Relaxed structures from a DFT study of the reaction O-Sn(tBu)(NMe2)2* + NH3 → O-Sn(tBu)(NH2)(NMe2)* + HNMe2 (co-reactant's ligand exchange; following O-H* + Sn(tBu)(NMe2)3 → O-Sn(tBu)(NMe2)2* + HNMe2; the grafted Sn is bonded to one O of the surface) on α-cristobalite SiO2(101) with 4.9 single silanols per nm²

They can include metastable forms, forms that only their symmetry keeps from distorting, and reference structures, such as a clean host or a free molecule. Many lattices were held, and may come from another functional. Learned potentials proposed many of the starting structures, and made any amorphous part.

A slab (8 C, 39 H, 3 N, 64 O, 32 Si and 1 Sn atoms), relaxed in r2SCAN+rVV10 with the first 40 atoms held:
147
Lattice="12.8567 0 0 -2.0524 12.6918 0 0 0 27.5" pbc="T T F"
H 7.08 2.814 6
H 3.353 5.987 6
H -0.375 9.16 6
H 8.755 12.333 6
H 1.73 0.184 6.474
H 10.859 3.357 6.474
H 7.132 6.53 6.474
H 3.405 9.703 6.474
O 5.86 1.102 7.332
O 2.133 4.275 7.332
O 11.262 7.448 7.332
O 7.535 10.621 7.332
Si 6.589 2.542 7.355
Si 2.862 5.715 7.355
Si -0.866 8.888 7.355
Si 8.264 12.061 7.355
Si 2.254 0.295 7.843
O 9.267 0.518 7.773
Si 11.383 3.467 7.843
O 5.539 3.691 7.773
Si 7.656 6.64 7.843
O 1.812 6.864 7.773
Si 3.929 9.813 7.843
O 10.941 10.037 7.773
O 0 2.816 7.898
O 9.129 5.989 7.898
O 5.402 9.162 7.898
O 1.675 12.335 7.898
Si 5.232 0.017 8.345
O 2.383 1.84 8.29
Si 1.505 3.19 8.345
O 11.512 5.013 8.29
Si 10.634 6.363 8.345
O 7.785 8.186 8.29
Si 6.907 9.536 8.345
O 4.058 11.358 8.29
O 7.806 2.577 8.414
O 4.078 5.75 8.414
O 0.351 8.923 8.414
O 9.481 12.096 8.414
Si 5.38 4.897 8.847
Si 1.648 8.066 8.848
Si 10.778 11.24 8.849
Si 9.105 1.718 8.853
O 10.407 2.674 8.865
O 6.682 5.851 8.864
O 2.955 9.016 8.868
O -0.771 12.19 8.866
O 1.557 3.829 9.823
O 10.649 6.992 9.831
O 6.962 10.161 9.829
O 5.232 0.601 9.857
O 8.909 1.138 10.348
O 5.201 4.337 10.35
O 1.412 7.485 10.335
O 10.551 10.678 10.344
O 0.118 2.085 11.156
Si 0.878 3.514 11.245
O 5.458 8.537 11.242
Si 4.622 0.367 11.339
O 9.199 5.328 11.261
Si 10.002 6.736 11.283
Si 6.3 9.923 11.275
O 1.795 11.636 11.372
O -0.186 4.683 11.582
O 8.999 7.944 11.649
O 5.314 11.155 11.597
O 3.626 1.594 11.679
Si 9.41 1.34 11.875
Si 5.67 4.56 11.88
Si 1.928 7.626 11.858
Si 11.085 10.852 11.861
O 3.411 7.007 11.997
O -0.316 10.182 12.007
O 10.888 0.722 12.078
O 7.126 3.906 12.147
Si 12.433 1.093 12.323
O 9.524 2.908 12.252
O 5.802 6.12 12.284
Si 4.92 7.474 12.343
O 2.026 9.165 12.341
O -1.63 12.409 12.287
O 5.809 0.388 12.444
O 2.001 3.515 12.404
Si 8.678 4.277 12.384
O 11.184 6.712 12.388
O 7.442 9.878 12.418
Si 1.201 10.565 12.44
Si -0.376 5.809 12.729
Si 3.371 2.743 12.802
O 4.607 3.797 12.82
O 0.919 6.777 12.803
Si 8.798 9.076 12.797
O 10.042 10.104 12.842
Si 5.087 12.221 12.8
O 8.385 0.572 12.856
O -0.238 1.854 13.762
O 5.056 8.11 13.834
O 8.853 4.923 13.869
H 5.13 9.07 13.925
O 1.307 11.171 13.916
H 0.646 1.798 14.152
H 6.15 2.362 14.192
H -0.477 4.139 14.199
H 9.762 5.046 14.175
O -0.694 5.081 14.155
H -0.371 8.592 14.157
O 4.986 11.422 14.19
O 3.145 2.14 14.279
O 8.706 8.419 14.275
H 8.15 7.638 14.369
H 4.005 1.956 14.747
H 4.224 11.352 14.857
H -0.638 12.618 14.898
H 1.905 7.529 15.046
N 5.802 2.03 15.088
C -0.709 8.611 15.195
H 6.328 1.19 15.304
H -1.42 9.437 15.302
H 11.588 7.682 15.374
H 6.071 2.731 15.772
Sn 1.386 10.656 15.828
H 3.95 8.936 15.938
C 1.317 0.06 15.978
C 1.417 7.538 16.023
H 0.858 6.595 16.106
H 1.194 1.135 16.179
C 0.445 8.699 16.188
N 3.399 10.955 16.264
H -1.659 12.247 16.312
H 5.243 9.98 16.537
C 4.171 9.759 16.62
N 0.458 12.266 16.646
H 2.189 7.539 16.797
H 5.103 0.208 16.998
H 4.754 12.366 17.029
C 3.712 12.05 17.182
C -0.095 8.749 17.615
H 3.977 9.423 17.65
H -0.627 7.811 17.825
H -0.806 9.568 17.756
C 0.359 12.374 18.088
H 3.616 11.754 18.237
H 2.364 0.74 18.385
H 0.701 8.849 18.361
H -0.538 11.882 18.502
H 1.233 11.935 18.579

A slab (8 C, 39 H, 3 N, 64 O, 32 Si and 1 Sn atoms), relaxed in r2SCAN+rVV10 with the first 40 atoms held:
147
Lattice="12.8567 0 0 -2.0524 12.6918 0 0 0 27.5" pbc="T T F"
H 7.08 2.814 6
H 3.353 5.987 6
H -0.375 9.16 6
H 8.755 12.333 6
H 1.73 0.184 6.474
H 10.859 3.357 6.474
H 7.132 6.53 6.474
H 3.405 9.703 6.474
O 5.86 1.102 7.332
O 2.133 4.275 7.332
O 11.262 7.448 7.332
O 7.535 10.621 7.332
Si 6.589 2.542 7.355
Si 2.862 5.715 7.355
Si -0.866 8.888 7.355
Si 8.264 12.061 7.355
Si 2.254 0.295 7.843
O 9.267 0.518 7.773
Si 11.383 3.467 7.843
O 5.539 3.691 7.773
Si 7.656 6.64 7.843
O 1.812 6.864 7.773
Si 3.929 9.813 7.843
O 10.941 10.037 7.773
O 0 2.816 7.898
O 9.129 5.989 7.898
O 5.402 9.162 7.898
O 1.675 12.335 7.898
Si 5.232 0.017 8.345
O 2.383 1.84 8.29
Si 1.505 3.19 8.345
O 11.512 5.013 8.29
Si 10.634 6.363 8.345
O 7.785 8.186 8.29
Si 6.907 9.536 8.345
O 4.058 11.358 8.29
O 7.806 2.577 8.414
O 4.078 5.75 8.414
O 0.351 8.923 8.414
O 9.481 12.096 8.414
Si 10.775 11.237 8.842
Si 9.108 1.72 8.852
O 10.408 2.679 8.865
Si 5.377 4.888 8.855
O 6.68 5.846 8.867
Si 1.653 8.067 8.853
O 2.956 9.021 8.866
O -0.776 12.19 8.868
O 5.246 0.659 9.834
O 1.503 3.853 9.813
O 10.674 7.01 9.82
O 6.932 10.173 9.827
O 5.187 4.285 10.346
O 10.526 10.624 10.314
O 8.946 1.145 10.352
O 1.479 7.502 10.361
O 9.237 5.315 11.215
O 1.763 11.658 11.193
Si 4.609 0.378 11.295
O 0.125 2.16 11.264
Si 0.88 3.595 11.273
Si 10.002 6.743 11.253
O 5.518 8.491 11.251
Si 6.283 9.92 11.279
O 8.964 7.929 11.595
O 5.263 11.113 11.633
O 3.59 1.569 11.702
O -0.149 4.784 11.654
Si 11.071 10.815 11.82
Si 9.43 1.346 11.886
Si 5.682 4.485 11.877
Si 1.962 7.716 11.893
O -0.318 10.166 11.966
O 10.906 0.737 12.139
O 7.167 3.892 12.107
O 5.796 6.054 12.231
O 3.43 7.099 12.155
O -1.64 12.379 12.188
O 9.554 2.913 12.272
O 2.083 3.647 12.344
O 2.059 9.272 12.309
Si 1.192 10.644 12.327
O 5.772 0.352 12.42
Si 12.463 1.079 12.362
Si 8.708 4.283 12.355
O 11.158 6.783 12.386
Si 4.99 7.443 12.375
O 7.461 9.934 12.392
Si 8.771 9.059 12.741
O 8.375 0.573 12.825
Si 3.351 2.742 12.798
Si -0.372 5.942 12.765
O 0.91 6.927 12.846
O 10.055 10.042 12.823
Si 5.074 12.23 12.801
O 4.664 3.698 12.86
O 1.29 11.403 13.726
O 8.918 4.999 13.813
O -0.109 1.67 13.854
O 5.233 8.067 13.855
H 0.839 1.758 14.065
H 9.828 4.971 14.146
H 6.146 8.281 14.094
O 2.867 2.186 14.236
O -0.739 5.315 14.222
H 8.685 7.39 14.222
O 8.47 8.331 14.171
O 5.004 11.589 14.272
H -0.596 9.3 14.479
H -0.146 4.66 14.623
H 4.299 10.976 14.599
H -1.469 11.755 14.699
H 3.31 1.497 14.847
H 2.245 8.571 14.873
H 5.852 0.595 15.271
H 1.483 3.427 15.586
H 3.785 8.205 15.642
C -0.725 9.222 15.563
H 11.102 8.876 15.73
Sn 1.432 11.328 15.691
H 5.289 2.179 15.839
H -0.102 2.995 15.808
C 2.853 8.764 15.76
C -1.571 11.567 15.769
H -0.048 8.451 15.939
N 3.155 10.197 15.871
H 10.279 11.158 15.929
N 3.898 0.628 16.092
C 5.285 1.101 16.053
N 0.71 3.417 16.244
C -0.543 10.561 16.278
H -1.52 12.528 16.289
H 0.499 4.351 16.569
H 2.322 8.373 16.644
H 4.936 9.903 16.932
H 5.801 0.953 17.012
C 3.989 10.445 17.047
H 4.229 11.506 17.132
H 3.229 2.275 17.216
H 2.152 0.891 17.264
C 3.205 1.18 17.26
C -0.634 10.385 17.789
H 11.232 9.985 18.044
H 3.527 10.106 17.989
H 3.667 0.87 18.209
H 0.11 9.677 18.168
H -0.515 11.33 18.326

A slab (8 C, 39 H, 3 N, 64 O, 32 Si and 1 Sn atoms), relaxed in r2SCAN+rVV10 with the first 40 atoms held:
147
Lattice="12.8567 0 0 -2.0524 12.6918 0 0 0 27.5" pbc="T T F"
H 7.08 2.814 6
H 3.353 5.987 6
H -0.375 9.16 6
H 8.755 12.333 6
H 1.73 0.184 6.474
H 10.859 3.357 6.474
H 7.132 6.53 6.474
H 3.405 9.703 6.474
O 5.86 1.102 7.332
O 2.133 4.275 7.332
O 11.262 7.448 7.332
O 7.535 10.621 7.332
Si 6.589 2.542 7.355
Si 2.862 5.715 7.355
Si -0.866 8.888 7.355
Si 8.264 12.061 7.355
Si 2.254 0.294 7.843
O 9.266 0.518 7.774
Si 11.383 3.467 7.843
O 5.539 3.691 7.774
Si 7.656 6.64 7.843
O 1.812 6.864 7.774
Si 3.929 9.813 7.843
O 10.942 10.037 7.774
O 0 2.816 7.898
O 9.129 5.989 7.898
O 5.402 9.162 7.898
O 1.675 12.335 7.898
Si 5.232 0.017 8.345
O 2.383 1.84 8.29
Si 1.505 3.19 8.345
O 11.512 5.013 8.29
Si 10.634 6.363 8.345
O 7.785 8.186 8.29
Si 6.907 9.536 8.345
O 4.058 11.358 8.29
O 7.806 2.577 8.414
O 4.078 5.75 8.414
O 0.351 8.923 8.414
O 9.48 12.096 8.414
Si 10.776 11.238 8.844
Si 9.108 1.721 8.852
O 10.409 2.678 8.867
Si 5.374 4.888 8.854
O 6.68 5.842 8.868
Si 1.655 8.067 8.852
O 2.956 9.023 8.866
O -0.776 12.191 8.869
O 5.261 0.657 9.833
O 1.484 3.863 9.808
O 10.69 6.991 9.829
O 6.938 10.174 9.828
O 5.149 4.285 10.338
O 10.53 10.64 10.323
O 8.949 1.146 10.355
O 1.493 7.499 10.357
O 9.24 5.31 11.23
O 1.78 11.655 11.195
Si 4.627 0.374 11.294
O 0.161 2.156 11.289
Si 0.896 3.605 11.282
Si 10.037 6.72 11.273
O 5.564 8.462 11.251
Si 6.31 9.901 11.287
O 9.006 7.919 11.603
O 3.608 1.562 11.693
O -0.144 4.771 11.697
O 5.282 11.083 11.659
Si 11.089 10.814 11.827
Si 9.438 1.337 11.886
Si 5.686 4.457 11.857
Si 1.992 7.715 11.883
O 7.169 3.837 12.002
O -0.299 10.164 11.954
O 10.919 0.737 12.136
O 3.46 7.095 12.134
O 5.82 6.02 12.234
O -1.627 12.375 12.222
O 9.551 2.898 12.305
O 2.13 3.667 12.31
Si 8.686 4.266 12.342
O 2.092 9.274 12.294
Si 1.211 10.635 12.321
O 5.794 0.342 12.416
Si 12.477 1.076 12.371
O 11.184 6.747 12.411
Si 5.022 7.416 12.37
O 7.494 9.92 12.394
Si 8.803 9.043 12.746
O 8.396 0.553 12.835
Si 3.363 2.737 12.787
Si -0.321 5.941 12.814
O 0.942 6.946 12.842
O 10.082 10.035 12.834
Si 5.088 12.214 12.809
O 4.695 3.666 12.868
O 1.297 11.382 13.73
O 8.846 4.97 13.803
O -0.148 1.677 13.875
O 5.266 8.039 13.852
H 0.778 1.893 14.094
H 6.184 8.225 14.096
O 2.84 2.168 14.204
H 8.745 7.374 14.224
O 8.502 8.31 14.175
O -0.45 5.363 14.32
O 5.006 11.597 14.292
H 9.464 4.491 14.406
H 11.638 4.808 14.52
H -0.615 9.256 14.458
H 4.303 10.981 14.616
H -1.52 11.702 14.75
H 3.27 1.461 14.779
H 11.28 2.737 14.855
H 2.301 8.549 14.87
H 5.814 0.555 15.305
N 10.545 3.279 15.32
H 9.741 2.659 15.374
C -0.71 9.149 15.542
H 3.84 8.222 15.654
H 11.133 8.767 15.73
Sn 1.41 11.287 15.693
H 5.212 2.154 15.781
C 2.893 8.756 15.765
C -1.611 11.467 15.812
H 0 8.389 15.878
N 3.155 10.196 15.887
H 10.253 11.018 15.958
N 3.851 0.587 16.095
C 5.225 1.089 16.051
H 10.852 3.436 16.276
C -0.549 10.477 16.281
H -1.589 12.408 16.369
H 2.363 8.345 16.64
H 5.731 1.001 17.025
H 3.076 2.291 17.043
H 4.933 9.955 16.965
C 3.967 10.463 17.073
H 2.081 0.842 17.22
C 3.111 1.205 17.193
H 4.167 11.531 17.171
C -0.615 10.267 17.79
H 3.506 10.099 18.007
H 0.144 9.561 18.141
H 11.26 9.848 18.051
H 3.573 1.015 18.174
H -0.5 11.203 18.346

A slab (8 C, 36 H, 2 N, 64 O, 32 Si and 1 Sn atoms), relaxed in r2SCAN+rVV10 with the first 40 atoms held:
143
Lattice="12.8567 0 0 -2.0524 12.6918 0 0 0 27.5" pbc="T T F"
H 7.08 2.814 6
H 3.353 5.987 6
H -0.375 9.16 6
H 8.755 12.333 6
H 1.73 0.184 6.474
H 10.859 3.357 6.474
H 7.132 6.53 6.474
H 3.405 9.703 6.474
O 5.86 1.102 7.332
O 2.133 4.275 7.332
O 11.262 7.448 7.332
O 7.535 10.621 7.332
Si 6.589 2.542 7.355
Si 2.862 5.715 7.355
Si -0.866 8.888 7.355
Si 8.264 12.061 7.355
Si 2.254 0.294 7.843
O 9.266 0.518 7.774
Si 11.383 3.467 7.843
O 5.539 3.691 7.774
Si 7.656 6.64 7.843
O 1.812 6.864 7.774
Si 3.929 9.813 7.843
O 10.942 10.037 7.774
O 0 2.816 7.898
O 9.129 5.989 7.898
O 5.402 9.162 7.898
O 1.675 12.335 7.898
Si 5.232 0.017 8.345
O 2.383 1.84 8.29
Si 1.505 3.19 8.345
O 11.512 5.013 8.29
Si 10.634 6.363 8.345
O 7.785 8.186 8.29
Si 6.907 9.536 8.345
O 4.058 11.358 8.29
O 7.806 2.577 8.414
O 4.078 5.75 8.414
O 0.351 8.923 8.414
O 9.48 12.096 8.414
Si 10.776 11.239 8.845
Si 9.109 1.72 8.854
O 10.409 2.679 8.865
Si 5.376 4.888 8.856
O 6.68 5.845 8.868
Si 1.652 8.066 8.856
O 2.956 9.019 8.867
O -0.774 12.189 8.869
O 5.247 0.648 9.837
O 1.522 3.861 9.804
O 10.675 7.004 9.824
O 6.928 10.168 9.83
O 5.176 4.291 10.347
O 10.522 10.659 10.33
O 8.95 1.15 10.356
O 1.467 7.501 10.362
O 0.134 2.139 11.218
Si 0.879 3.58 11.247
O 9.21 5.324 11.211
O 5.498 8.489 11.25
O 1.767 11.646 11.211
Si 4.607 0.371 11.298
Si 9.999 6.738 11.258
Si 6.272 9.915 11.28
O -0.171 4.757 11.604
O 8.977 7.939 11.597
O 5.259 11.114 11.636
O 3.586 1.566 11.687
Si 11.056 10.841 11.842
Si 9.424 1.359 11.893
Si 5.661 4.488 11.882
Si 1.934 7.696 11.902
O -0.336 10.187 11.983
O 7.145 3.894 12.112
O 10.905 0.769 12.158
O 5.774 6.056 12.242
O 3.408 7.092 12.156
O 9.533 2.928 12.28
O 2.066 3.639 12.332
O 2.02 9.25 12.331
Si 1.181 10.639 12.343
O -1.655 12.399 12.251
O 5.768 0.354 12.426
Si 12.464 1.114 12.367
Si 8.683 4.295 12.355
O 11.149 6.75 12.399
Si 4.966 7.446 12.376
O 7.445 9.919 12.397
Si -0.384 5.884 12.747
Si 8.766 9.06 12.747
O 8.372 0.576 12.827
Si 3.333 2.734 12.787
O 0.885 6.884 12.841
O 10.035 10.062 12.834
Si 5.071 12.232 12.803
O 4.643 3.694 12.86
O 1.29 11.396 13.744
O -0.108 1.799 13.823
O 8.891 5.02 13.81
O 5.2 8.082 13.853
H 0.838 1.867 14.06
H 9.799 4.988 14.146
H 6.108 8.32 14.087
O 2.836 2.157 14.209
O -0.716 5.163 14.175
H 8.66 7.377 14.209
O 8.478 8.326 14.176
H -0.404 4.255 14.278
O 5.003 11.593 14.277
H -0.616 9.32 14.476
H 4.299 10.98 14.602
H -1.483 11.786 14.749
H 3.291 1.474 14.803
H 2.259 8.568 14.897
H 5.85 0.576 15.305
C -0.729 9.22 15.559
H 3.791 8.214 15.684
H 11.104 8.861 15.733
Sn 1.423 11.324 15.708
H 5.263 2.179 15.79
C 2.857 8.77 15.79
C -1.592 11.553 15.81
H -0.039 8.449 15.911
N 3.151 10.205 15.894
H 10.264 11.12 15.943
N 3.883 0.625 16.092
C 5.265 1.112 16.053
C -0.55 10.549 16.294
H -1.565 12.494 16.367
H 2.319 8.381 16.671
H 5.767 1.013 17.026
H 4.937 9.934 16.951
H 3.148 2.329 17.071
C 3.984 10.464 17.068
H 2.112 0.905 17.213
C 3.152 1.239 17.2
H 4.21 11.529 17.152
C -0.629 10.347 17.803
H 3.529 10.12 18.011
H 11.238 9.946 18.06
H 3.603 1.02 18.179
H 0.116 9.631 18.163
H -0.503 11.283 18.355

A slab (6 C, 32 H, 2 N, 64 O, 32 Si and 1 Sn atoms), relaxed in r2SCAN+rVV10 with the first 40 atoms held:
137
Lattice="12.8567 0 0 -2.0524 12.6918 0 0 0 27.5" pbc="T T F"
H 7.08 2.814 6
H 3.353 5.987 6
H -0.375 9.16 6
H 8.755 12.333 6
H 1.73 0.184 6.474
H 10.859 3.357 6.474
H 7.132 6.53 6.474
H 3.405 9.703 6.474
O 5.86 1.102 7.332
O 2.133 4.275 7.332
O 11.262 7.448 7.332
O 7.535 10.621 7.332
Si 6.589 2.542 7.355
Si 2.862 5.715 7.355
Si -0.866 8.888 7.355
Si 8.264 12.061 7.355
Si 2.254 0.295 7.843
O 9.267 0.518 7.773
Si 11.383 3.467 7.843
O 5.539 3.691 7.773
Si 7.656 6.64 7.843
O 1.812 6.864 7.773
Si 3.929 9.813 7.843
O 10.941 10.037 7.773
O 0 2.816 7.898
O 9.129 5.989 7.898
O 5.402 9.162 7.898
O 1.675 12.335 7.898
Si 5.232 0.017 8.345
O 2.383 1.84 8.29
Si 1.505 3.19 8.345
O 11.512 5.013 8.29
Si 10.634 6.363 8.345
O 7.785 8.186 8.29
Si 6.907 9.536 8.345
O 4.058 11.358 8.29
O 7.806 2.577 8.414
O 4.078 5.75 8.414
O 0.351 8.923 8.414
O 9.481 12.096 8.414
Si 10.773 11.238 8.842
Si 9.11 1.722 8.85
O 10.409 2.681 8.862
Si 5.377 4.89 8.857
O 6.68 5.846 8.866
Si 1.648 8.066 8.853
O 2.958 9.014 8.869
O -0.773 12.185 8.869
O 5.264 0.638 9.842
O 1.538 3.84 9.816
O 10.687 7.009 9.82
O 6.927 10.138 9.845
O 10.487 10.655 10.318
O 8.965 1.148 10.351
O 5.181 4.312 10.356
O 1.423 7.506 10.354
O 0.187 2.076 11.217
O 9.238 5.296 11.175
Si 10.019 6.712 11.25
O 1.835 11.578 11.186
Si 4.643 0.321 11.303
Si 0.917 3.523 11.263
O 5.524 8.468 11.319
Si 6.308 9.89 11.313
O -0.15 4.681 11.634
O 8.986 7.892 11.614
O 3.6 1.493 11.703
O 5.313 11.099 11.68
O -0.316 10.131 11.85
Si 11.073 10.796 11.813
Si 9.46 1.36 11.88
Si 5.674 4.477 11.892
Si 1.918 7.654 11.886
O 10.935 0.75 12.137
O 7.168 3.895 12.088
O 3.393 7.028 12.052
O 9.574 2.927 12.269
Si 8.708 4.285 12.332
O 5.76 6.036 12.317
Si 1.177 10.588 12.29
O -1.631 12.341 12.262
O 5.796 0.315 12.438
Si 12.497 1.061 12.366
O 2.098 3.565 12.357
O 11.174 6.701 12.385
Si 4.92 7.413 12.392
O 2.016 9.196 12.371
O 7.49 9.878 12.423
O 8.404 0.6 12.818
Si 3.376 2.666 12.803
O 4.677 3.637 12.85
Si -0.373 5.827 12.753
O 0.899 6.822 12.837
Si 8.808 9.012 12.771
O 10.089 10.002 12.826
Si 5.123 12.237 12.83
O 1.174 11.371 13.681
O -0.082 1.743 13.825
O 8.907 5.026 13.78
O 4.961 8.049 13.893
H 0.858 1.797 14.077
H 9.808 4.985 14.132
O 2.926 2.094 14.245
O -0.718 5.129 14.189
H 8.646 7.324 14.21
O 8.587 8.289 14.212
H 5.792 8.443 14.185
H -0.404 4.224 14.307
H -0.548 9.029 14.301
O 5.106 11.638 14.314
H 4.378 11.067 14.693
H 3.365 1.369 14.782
H -1.644 11.316 14.925
H 3.191 9.292 15.014
C -0.482 8.792 15.367
H 0.379 8.134 15.524
H 11.47 8.221 15.619
N 3.213 10.152 15.563
Sn 1.386 11.096 15.615
H 5.866 0.312 15.697
C -1.635 10.94 15.951
N 3.798 0.368 16.149
H 10.303 10.352 16.083
C -0.434 10.046 16.238
C 5.186 0.745 16.431
H 5.275 1.837 16.372
H 3.6 9.91 16.47
H -1.689 11.793 16.633
H 1.852 0.717 16.893
C 2.891 0.951 17.139
H 2.994 2.043 17.12
H 5.513 0.44 17.437
C -0.357 9.68 17.715
H 0.501 9.038 17.938
H -1.261 9.123 17.994
H 3.096 0.615 18.167
H -0.307 10.564 18.358

A slab (6 C, 32 H, 2 N, 64 O, 32 Si and 1 Sn atoms), relaxed in r2SCAN+rVV10 with the first 40 atoms held:
137
Lattice="12.8567 0 0 -2.0524 12.6918 0 0 0 27.5" pbc="T T F"
H 7.08 2.814 6
H 3.353 5.987 6
H -0.375 9.16 6
H 8.755 12.333 6
H 1.73 0.184 6.474
H 10.859 3.357 6.474
H 7.132 6.53 6.474
H 3.405 9.703 6.474
O 5.86 1.102 7.332
O 2.133 4.275 7.332
O 11.262 7.448 7.332
O 7.535 10.621 7.332
Si 6.589 2.542 7.355
Si 2.862 5.715 7.355
Si -0.866 8.888 7.355
Si 8.264 12.061 7.355
Si 2.254 0.295 7.843
O 9.267 0.518 7.773
Si 11.383 3.467 7.843
O 5.539 3.691 7.773
Si 7.656 6.64 7.843
O 1.812 6.864 7.773
Si 3.929 9.813 7.843
O 10.941 10.037 7.773
O 0 2.816 7.898
O 9.129 5.989 7.898
O 5.402 9.162 7.898
O 1.675 12.335 7.898
Si 5.232 0.017 8.345
O 2.383 1.84 8.29
Si 1.505 3.19 8.345
O 11.512 5.013 8.29
Si 10.634 6.363 8.345
O 7.785 8.186 8.29
Si 6.907 9.536 8.345
O 4.058 11.358 8.29
O 7.806 2.577 8.414
O 4.078 5.75 8.414
O 0.351 8.923 8.414
O 9.481 12.096 8.414
Si 10.774 11.238 8.848
Si 9.108 1.72 8.853
O 10.408 2.678 8.864
Si 5.378 4.89 8.851
O 6.68 5.847 8.866
Si 1.652 8.065 8.854
O 2.954 9.021 8.866
O -0.774 12.187 8.869
O 5.244 0.648 9.834
O 1.536 3.842 9.816
O 10.68 7.006 9.822
O 6.914 10.179 9.827
O 5.187 4.289 10.34
O 10.508 10.666 10.334
O 8.945 1.151 10.357
O 1.478 7.482 10.354
O 0.134 2.121 11.215
O 9.222 5.321 11.204
O 1.764 11.66 11.236
Si 4.6 0.387 11.294
Si 0.886 3.559 11.257
Si 10.009 6.736 11.257
O 5.494 8.505 11.253
Si 6.274 9.926 11.285
O -0.161 4.744 11.604
O 8.984 7.933 11.599
O 3.588 1.592 11.668
O 5.26 11.118 11.672
Si 11.058 10.829 11.844
Si 9.427 1.361 11.891
Si 5.678 4.5 11.868
Si 1.947 7.687 11.892
O -0.335 10.169 11.943
O 10.903 0.756 12.148
O 7.157 3.895 12.105
O 5.803 6.069 12.217
O 3.423 7.088 12.16
O 9.549 2.929 12.275
O 2.034 9.246 12.297
Si 1.173 10.62 12.337
O -1.655 12.383 12.269
O 5.771 0.391 12.411
Si 12.462 1.098 12.365
O 2.047 3.605 12.374
Si 8.696 4.295 12.35
O 11.161 6.741 12.395
Si 4.98 7.448 12.374
O 7.46 9.93 12.387
Si -0.372 5.876 12.743
Si 8.767 9.055 12.747
O 8.371 0.594 12.837
Si 3.356 2.742 12.795
O 4.646 3.727 12.843
O 0.897 6.877 12.832
O 10.048 10.042 12.845
Si 5.062 12.264 12.807
O -0.126 1.799 13.817
O 8.902 5.018 13.805
O 1.226 11.319 13.766
O 5.23 8.072 13.855
H 0.807 1.822 14.093
H 9.808 4.979 14.146
H 6.153 8.229 14.104
O 2.961 2.134 14.235
O -0.703 5.159 14.172
H 8.674 7.38 14.221
O 8.442 8.317 14.167
H -0.371 4.259 14.285
O 4.924 11.669 14.302
H 4.342 10.903 14.522
H 3.599 1.562 14.763
H 1.955 8.519 14.858
H -1.233 12.186 14.944
H -0.866 9.661 15.016
H 5.498 0.478 15.414
H 3.524 7.939 15.419
C 2.691 8.603 15.662
Sn 1.65 11.357 15.684
N 4.542 0.543 15.766
N 3.181 9.982 15.769
C -1.184 12.213 16.036
C -0.85 9.735 16.109
H 1.223 0.512 16.339
H 10.969 9.618 16.45
H 10.645 12.1 16.41
H -0.272 8.895 16.505
H 2.226 8.247 16.596
C -0.32 11.085 16.588
H 4.591 0.944 16.698
H 4.997 9.48 16.682
C 4.12 10.11 16.881
H 4.47 11.141 16.97
H 3.697 9.79 17.848
C -0.236 11.138 18.108
H 0.397 10.343 18.515
H -1.242 11.005 18.531
H 0.142 12.1 18.468
